Calculated properties

non-crystalline SiO₂ with 4.1 surface OH groups per square nanometer, reaction O-H* + HfCl4 → O-HfCl3* + HCl at a full inhibitor layer of tris(dimethylamino)(methyl)silane (bound by SiMe(NMe2)3 + H* → SiC5H15N2* + C2H7N; 1.4 per nm²), 1.45 nm² periodic slab model
functional: optB88-vdW//r2SCAN+rVV10
remark: not checked against measurements; one patch of a glass that a learned potential made; the slab has a lower form
transition-state energy (relative to the separated reactants): -0.20 eV
activation barrier (from the adsorbed state): 0.70 eV
shift of the transition-state energy by the inhibitor (inhibited less uninhibited surface, each at its best site): 0.50 eV
reaction energy (from the separated reactants to the adsorbed products): -0.22 eV
reaction energy (from the separated reactants to the separated products): 0.09 eV